First-principles data

ωB97M-V//r2SCAN+rVV10 gives the reaction O-H* + Ti(NMe2)4 → O-Ti(NMe2)3* + HNMe2 (Ti(NMe2)4 = tetrakis(dimethylamido)titanium) at a full inhibitor layer of acetic acid (bound by AcOH + OH* → C2H3O2* + H2O; 3.4 per nm²) on a-SiO2 (4.1 OH/nm²) (1.45 nm² of surface per supercell) (remark: not checked against measurements; from a constrained structure, not a true saddle; one patch of a glass that a learned potential made; the slab has a lower form) a transition-state energy relative to the separated reactants of 0.17 eV, an activation barrier from the adsorbed state of 0.99 eV and a ΔE‡ shift of the TS level by the inhibitor (inhibited − uninhibited, best site on each) of 1.51 eV. r2SCAN+rVV10 predicts that the reaction HfCp(NMe2)3 → C11H22HfN3* + H* (by C-H scission; HfCp(NMe2)3 = (cyclopentadienyl)tris(dimethylamido)hafnium) at a full inhibitor layer of ethanol (bound by EtOH → C2H5O* + ½ H2; 6.7 per nm²), less one molecule per cell, on bare W(110) slab (1.48 nm² of surface per supercell) (remark: not checked against measurements; the inhibitors move aside, over an unknown barrier; the reference layer relaxed to a lower form) has a transition-state energy relative to the separated reactants of 1.43 eV, an activation barrier from the adsorbed state of 2.24 eV and a ΔE‡ shift of the TS level by the inhibitor (inhibited − uninhibited, best site on each) of 4.64 eV. optB88-vdW//r2SCAN+rVV10 predicts that the reaction O-H* + Ru(EtCp)2 → O-Ru(EtCp)* + EtCpH (Ru(EtCp)2 = bis(ethylcyclopentadienyl)ruthenium) at a full inhibitor layer of butylphosphonic acid (bound by BuPO3H2 + OH* → PC4H10O3* + H2O; 3.4 per nm²) on a-TiO2 (4.1 OH/nm²) (1.46 nm² of surface per supercell) (remark: not checked against measurements; from a constrained structure, not a true saddle; its electronic state is in doubt; one patch of a glass that a learned potential made) has a transition-state energy relative to the separated reactants of 7.95 eV, an activation barrier from the adsorbed state of 9.13 eV and a ΔE‡ shift of the TS level by the inhibitor (inhibited − uninhibited, best site on each) of 7.92 eV. r2SCAN+rVV10 gives the reaction Hf(NMe2)4 → Hf(NMe2)3* + NMe2* (Hf(NMe2)4 = tetrakis(dimethylamido)hafnium) at a full inhibitor layer of 1,3-dimethylimidazol-2-ylidene (bound by IMe → C5H7N2* + ½ H2; 3.4 per nm²) on bare Cu(111) slab (1.48 nm² of surface per supercell) (remark: not checked against measurements; from a constrained structure, not a true saddle; the inhibitors move aside, over an unknown barrier) a transition-state energy relative to the separated reactants of 2.92 eV and an activation barrier from the adsorbed state of 3.68 eV. rev-vdW-DF2//r2SCAN+rVV10 gives the reaction [C2H6N]* + Ru(dmbd)(CO)3 → [C2H6N]Ru(dmbd)(CO)2* + CO (Ru(dmbd)(CO)3 = tricarbonyl(2,3-dimethylbutadiene)ruthenium) at a full inhibitor layer of bis(dimethylamino)dimethylsilane (bound by SiMe2(NMe2)2 → SiC4H12N* + C2H6N*; 1.1 per nm²) on bare TiN(100) (1.78 nm² cell) (remark: not checked against measurements; from a constrained structure, not a true saddle; its electronic state is in doubt) a transition-state energy relative to the separated reactants of 1.31 eV and an activation barrier from the adsorbed state of 1.83 eV. r2SCAN+rVV10 gives the reaction C4H10O3P* + H2O → BuPO3H2 + OH* at a full inhibitor layer of butylphosphonic acid (bound by BuPO3H2 + OH* → PC4H10O3* + H2O; 3.3 per nm²) on amorphous HfO2 with 6.7 OH per nm² (1.19 nm² cell) (remark: this method missed its lab check on layers' densities and losses; one patch of a glass that a learned potential made; the saddle may be that of another motion) a transition-state energy relative to the separated reactants of 0.03 eV. r2SCAN+rVV10 predicts that the reaction AlEt3 → AlEt2* + Et* (AlEt3 = triethylaluminium) at a full inhibitor layer of aniline (bound by aniline → C6H6N* + ½ H2; 1.9 per nm²), less one molecule per cell, on bare Ru(0001) (1.57 nm² cell) (remark: not checked against measurements; an unconfirmed saddle) has a transition-state energy relative to the separated reactants of -2.82 eV. HSE06-D3(BJ)//r2SCAN+rVV10 gives the reaction [C5H7O2]* + MoO2Cl2 → Cl* + [C5H7O2]MoO2Cl* at a full inhibitor layer of acetylacetone (enol) (bound by Hacac + OH* → C5H7O2* + H2O; 3.0 per nm²) on m-ZrO2(-111) hydroxylated with 4.5 bridging OH nm⁻² (1.33 nm² of surface per supercell) (remark: not checked against measurements; an unconfirmed saddle) a transition-state energy relative to the separated reactants of 0.07 eV and an activation barrier from the adsorbed state of 0.90 eV. HSE06-D3(BJ)//r2SCAN+rVV10 predicts that the reaction [C2H3O2]* + WCl5 → Cl* + [C2H3O2]WCl4 at a full inhibitor layer of acetic acid (bound by AcOH + NH2* → C2H3O2* + NH3; 4.3 per nm²) on amorphous Si3N4 with surface densities of 4.3 NH2 and 4.3 NH per nm² (1.16 nm² of surface per supercell) (remark: not checked against measurements; its edge-sharing tetrahedra may be unusually reactive; one patch of a glass that a learned potential made; the slab has a lower form) has a transition-state energy relative to the separated reactants of 0.23 eV, an activation barrier from the adsorbed state of 1.27 eV and a reaction energy between isolated reactants and isolated products of -0.06 eV. HSE06-D3(BJ)//r2SCAN+rVV10 gives the reaction O-[C3H9Si]* + MoF6 → O-MoF5* + [C3H9Si]F at a full inhibitor layer of (dimethylamino)trimethylsilane (bound by SiMe3(NMe2) + H* → SiC3H9* + C2H7N; 2.7 per nm²), less one molecule per cell, on a-Al2O3 (7.2 OH/nm²) (1.11 nm² of surface per supercell) (remark: not checked against measurements; an unconfirmed saddle; one patch of a glass that a learned potential made; the slab has a lower form) a transition-state energy relative to the separated reactants of 0.31 eV and an activation barrier from the adsorbed state of 1.23 eV. rev-vdW-DF2 on r2SCAN+rVV10 geometries predicts that the reaction Si-O + HBr → Si-Br + H-O of one molecule with one Si-O bond in organosilicate glass (SiCOH) with CH3/Si = 2/3 (Si27C18O45H54 model) (attack at Si bearing 3 O and 1 C, leaving O attached to 2 Si with a bond angle of 134°, at one 1.64 Å bond selected for a low-energy product) (remark: barely checked against measurements; the glass is a bond-switching model; probably about 0.2 eV too low, to judge by coupled cluster on molecules) has an E(TS) − E(free molecule) − E(empty glass) of 1.16 eV and a reaction barrier measured from the molecule's most stable state beside the bond of 1.22 eV. r2SCAN+rVV10 predicts that the reaction Si-N + HBr → Si-Br + H-N of one molecule with one Si-N bond in amorphous SiCN:H with a hydrogen content of 39 at.% (simulation cell Si36N22C28H54) (for cleavage of one 1.76 Å bond selected for low transition-state energy, the Si under attack bound to 1 H, 1 N and 2 C, the leaving N to 3 Si at 112° and 128° from the bond) (remark: barely checked against measurements; the glass is a bond-switching model; probably about 0.2 eV too low, to judge by coupled cluster on molecules; a higher saddle may lie on the way) has an E(TS) − E(free molecule) − E(empty glass) of 0.18 eV. rev-vdW-DF2//r2SCAN+rVV10 gives the reaction Hf(NMe2)4 → C8H23HfN4* + H* (by C-H scission; Hf(NMe2)4 = tetrakis(dimethylamido)hafnium) at a full inhibitor layer of ethanol (bound by EtOH → C2H5O* + ½ H2; 5.9 per nm²) on bare Mo(110) (1.54 nm² cell) (remark: not checked against measurements; an unconfirmed saddle) a transition-state energy relative to the separated reactants of 1.27 eV, an activation barrier from the adsorbed state of 1.83 eV and a ΔE‡ shift of the TS level by the inhibitor (inhibited − uninhibited, best site on each) of 4.09 eV. r2SCAN+rVV10 predicts that the reaction Si-Si + H2 → Si-H + H-Si of one molecule with one Si-Si bond in amorphous SiC:H dielectric whose H atomic fraction is 42% (represented by Si40C44H60) (3-bond average, typical sites) (remark: barely checked against measurements; the glass is a bond-switching model; probably about 0.2 eV too low, to judge by coupled cluster on molecules; at some sites a higher saddle may lie on the way; at some sites the search may have missed a lower form) has an E(TS) − E(free molecule) − E(empty glass) of 2.99 eV.